Calculations on GaAl2Mo3Sb3 (Fmm2, #42) with SG4 yield a density of states within about 0.4 eV of the Fermi level of 0.200 states/eV per atom and an energy of mixing from MoAlSb and MoGaSb in the I4mm structure of 1.517 meV/atom.